Computed values

Within HISS, a vanadium dopant on a Ti site in anatase titanium(IV) oxide (total magnetic moment 1 μB for q = 0 and 2 μB for q = -1) (remark: such values missed their lab check) is found to have a vertical emission energy for recombination of a conduction band electron with the defect in charge state 0 of 0.12 eV and a vertical excitation energy from the defect level to the CBM, initial charge state -1 of 2.40 eV. A B–Be defect pair (BGa–BeGa) in hexagonal gallium mononitride (total magnetic moment 1 μB for q = 0 and 0 μB for q = -1) was studied in HSE06 (remark: the pair isn't bound at some charges; such energies were too low in their lab check), where its vertical emission energy for recombination of a conduction band electron with the defect in charge state 0 equals 1.24 eV and its vertical photoionization energy for hole emission from charge state 0 equals 1.97 eV. Within r²SCAN, a Hf–vacancy defect pair (HfAl–VN) in wurtzite aluminium nitride (total magnetic moment 1 μB for q = +1 and 2 μB for q = 0) (remark: such energies were too low in their lab check) is found to have a vertical emission energy for recombination of a conduction band electron with the defect in charge state +1 of 1.43 eV, a vertical excitation energy from the defect level to the CBM, initial charge state 0 of 2.87 eV, an Eem^vert (h⁺ capture, initial q = 0) of 2.04 eV and a vertical photoionization energy for hole emission from charge state +1 of 3.47 eV. A Nb–H defect pair (Nb(Hf)–Hᵢ) in baddeleyite-type hafnium(IV) oxide (M_tot = 1 μ_B at q = +1, M_tot = 0 μ_B at q = 0, metastable state at q = +1) was studied in HISS (remark: a lower electronic state was found; the host also self-traps holes; such values missed their lab check), where its Eem^vert (h⁺ capture, initial q = 0) equals 1.01 eV. An Y monovacancy (VY) in cubic yttrium sesquioxide (on Y bonded to 6 O at 2.28 Å on average, magnetization 0 μB per cell at charge -1 and 1 μB per cell at charge -2, not the lowest-energy form at charge -1) was studied in HSE06 (remark: one charge is never the lowest (negative U); a lower electronic state was found; one charge would lose its carrier to a band; such energies were too low in their lab check), where its vertical emission energy for recombination of a conduction band electron with the defect in charge state -1 equals 4.88 eV. A Cl–H defect pair (Cl(C)–Hᵢ) in 4H-carborundum in P6₃mc, hexagonal (cubic-like C lattice site (k), N↑ − N↓ = 1 at charge +1 and 0 at charge 0 (moments in μB), local-minimum but not lowest-energy structure at charge 0) was studied in HSE06 (remark: depends on the cell's size; such energies were too low in their lab check), where its vertical emission energy for recombination of a conduction band electron with the defect in charge state +1 equals 0.13 eV, its vertical excitation energy from the defect level to the CBM, initial charge state 0 equals 0.93 eV, its Eem^vert (h⁺ capture, initial q = 0) equals 2.21 eV and its vertical photoionization energy for hole emission from charge state +1 equals 3.01 eV. An As dopant on an O site (AsO) in wurtzite zinc monoxide in P6₃mc, hexagonal (M_tot = 1 μ_B at q = +2, M_tot = 2 μ_B at q = +1, metastable state at q = +2) was studied in HSE06 (remark: one charge is never the lowest (negative U); a lower electronic state was found; such energies were too low in their lab check), where its vertical emission energy for recombination of a conduction band electron with the defect in charge state +2 equals 1.59 eV and its vertical photoionization energy for hole emission from charge state +2 equals 0.96 eV. An interstitial N atom (Nᵢ) in hafnium zirconate (HfZrO₄) in Pc, monoclinic (total magnetic moment 1 μB for q = 0 and 0 μB for q = -1) was studied in HISS (remark: the host also self-traps holes; such values missed their lab check), where its Eem^vert (h⁺ capture, initial q = -1) equals 1.36 eV and its vertical photoionization energy for hole emission from charge state 0 equals 5.10 eV.